First-principles data

Calculations on RbK2Fe2O4 (Fdd2) with PBE+U yield a net magnetic moment of 1.00 μB per atom.
Calculations on TaVSe<sub>5</sub> (No. 107) (pressure: 4.5 GPa) with TPSS yield a net magnetic moment of 0.00 μB per atom.
Calculations on KFeBiTaO<sub>6</sub> (No. 99) with LAK yield a net magnetic moment of 0.35 μB per atom.
Calculations on VSnSe<sub>2</sub>S<sub>2</sub> (No. 156) with optB88-vdW yield a net magnetic moment of 0.17 μB per atom.
With DFT (PBE), we obtain for a sheet of NiClI a net magnetic moment of 0.66 μB per atom.
Calculations on MnBi2Te4 (R-3m) with TPSS yield a net magnetic moment of 0.71 μB per atom.
Calculations on a freestanding sheet of Mn<sub>2</sub>AsPSe<sub>6</sub> (in the unit cell of Mn<sub>2</sub>AsPS<sub>6</sub>) with r²SCAN+rVV10 (remark: doubtful: a control may not isolate what it is meant to, or may not be quite as described) yield a net magnetic moment of 0.72 μB per atom.
With BLYP, we obtain for MnZn (No. 221) a net magnetic moment of 1.50 μB per atom.
Calculations on WV3O8 (C2/m) with hybrid DFT (HSE06) yield a net magnetic moment of 0.42 μB per atom.
With SCAN, we obtain for Heusler MnNi2Ge (Fm-3m) (at 7.5 GPa) a net magnetic moment of 1.06 μB per atom.
With r²SCAN+rVV10, we obtain for trirutile Fe<sub>2</sub>TeO<sub>6</sub> (FM) a net magnetic moment of 0.67 μB per atom.
In experiments on unstrained Fe0.2Co0.8 (alloy), the saturation moment per atom is 1.95 μB. With DFT (PBE), we obtain for FeCo<sub>4</sub> (No. 139) (uniaxially strained by -1% along [100]) a net magnetic moment of 1.77 μB per atom.
With DFT (PBE), we obtain for Nb<sub>2</sub>VPd<sub>7</sub>Ni<sub>2</sub> (No. 59) a net magnetic moment of 0.04 μB per atom.
With PBE+U, we obtain for HgCo<sub>3</sub>Mn<sub>4</sub>O<sub>12</sub> (No. 204) a net magnetic moment of 1.05 μB per atom.
With LAK, we obtain for CaRuO2Se (P4/mmm) (at 15 GPa) (remark: doubtful) a net magnetic moment of 0.20 μB per atom.
Calculations on kappa-Fe3AlC (Pm-3m) with DFT (LDA) yield a net magnetic moment of 0.66 μB per atom.
With DFT (PBE), we obtain for MgMnO<sub>2</sub> (No. 8) a net magnetic moment of 0.00 μB per atom.
With DFT (PBEsol), we obtain for cubic CaRuO<sub>3</sub> a net magnetic moment of 0.31 μB per atom.
Calculations on Gd<sub>2</sub>ZnP<sub>3</sub> (No. 62) with PBE+U yield a net magnetic moment of 0.00 μB per atom.
With DFT (r2SCAN), we obtain for CoPtCu (No. 107) a net magnetic moment of 0.75 μB per atom.
Calculations on Rb<sub>2</sub>Ag<sub>4</sub>Co<sub>2</sub>O<sub>5</sub> (No. 14) with DFT (r2SCAN) yield a net magnetic moment of 0.00 μB per atom.
With DFT (r2SCAN), we obtain for VCrN<sub>2</sub> (No. 123) a net magnetic moment of 0.85 μB per atom.
Calculations on CsNiP3O9 (R3) with DFT (PBE) yield a net magnetic moment of 0.14 μB per atom.
With DFT (r2SCAN), we obtain for siderite (FeCO<sub>3</sub>) (uniaxially strained by -3% along [1-100]) a net magnetic moment of 0.80 μB per atom.
With DFT (PBE), we obtain for Co<sub>3</sub>Pd (No. 187) a net magnetic moment of 1.34 μB per atom.
When CoCr2O4 (spinel, Fd-3m) is measured, the saturation moment per atom is 0.0257 μB (0 K). With DFT (PBEsol), we obtain for CoCr<sub>2</sub>O<sub>4</sub> (No. 216) a net magnetic moment of 0.84 μB per atom.
With hybrid DFT (HSE06), we obtain for hexagonal BaVS<sub>3</sub> a net magnetic moment of 0.20 μB per atom.
Calculations on NiZnSi2O6 (C2/c) with PBE+U yield a net magnetic moment of 0.20 μB per atom.
With DFT (PBEsol), we obtain for V<sub>3</sub>Te<sub>2</sub>Se (No. 187) a net magnetic moment of 0.88 μB per atom.
Calculations on GaVTe4 (P-6m2) with DFT (r2SCAN) (remark: doubtful: the cell's symmetry or starting geometry may have kept it from a lower structure) yield a net magnetic moment of 0.16 μB per atom.
With PBE+U, we obtain for MnGaF<sub>5</sub> (No. 63) a net magnetic moment of 0.00 μB per atom.
Calculations on Y<sub>11</sub>Ni<sub>4</sub>In<sub>9</sub> (No. 65) with DFT (PBE) yield a net magnetic moment of 0.00 μB per atom.